Computed values

According to DFT (r2SCAN), LaSn in Cmcm (remark: metallic, and in good metals electrons carry most of the heat) has a Wiedemann–Franz estimate of κ$_e$ at T = 300 K of 12 W/m·K, a K/μ of 1.80, a longitudinal speed of sound of 3.95 km/s, a shear-wave speed c$_s$ of 2.23 km/s, an average acoustic velocity of 2.48 km/s, a Debye temperature of 232 K and a glass limit of κ$_{lat}$ of 0.46 W/m·K.
At the DFT (r2SCAN) level, YNiP in P6$_3$/mmc (remark: metallic, and in good metals electrons carry most of the heat) shows a Wiedemann–Franz estimate of κ$_e$ at T = 300 K of 27 W/m·K, a K/μ of 1.96, a longitudinal speed of sound of 6.15 km/s, a shear-wave speed c$_s$ of 3.39 km/s, an average acoustic velocity of 3.78 km/s, a Debye temperature of 438 K and a glass limit of κ$_{lat}$ of 1.1 W/m·K.
At the DFT (r2SCAN) level, Hf$_5$NbC$_6$ in C2/m (remark: metallic, and in good metals electrons carry most of the heat) shows a Wiedemann–Franz estimate of κ$_e$ at T = 300 K of 45 W/m·K, a K/μ of 1.26, a longitudinal speed of sound of 6.67 km/s, a shear-wave speed c$_s$ of 4.15 km/s, an average acoustic velocity of 4.57 km/s, a Debye temperature of 590 K and a glass limit of κ$_{lat}$ of 1.6 W/m·K.
According to DFT (r2SCAN), BaPdIn$_6$ in P4/mmm (remark: metallic, and in good metals electrons carry most of the heat) has a Wiedemann–Franz estimate of κ$_e$ at T = 300 K of 44 W/m·K, a K/μ of 2.16, a longitudinal speed of sound of 3.42 km/s, a shear-wave speed c$_s$ of 1.83 km/s, an average acoustic velocity of 2.04 km/s, a Debye temperature of 204 K and a glass limit of κ$_{lat}$ of 0.44 W/m·K.